First-principles data

HSE run on rutile TiO2, substitutional W on the Ti site, charge +1, spin 1/2, about D2h symmetry, nucleus: Ti with 6 O at 1.93 to 1.99 Å, 2.98 Å from the atom with the most spin, mean of 2 alike (remark: not checked against measurements) finished: nuclear quadrupole coupling constant C_Q of ⁴⁷Ti = -14.8 MHz, EFG asymmetry parameter η = 0.75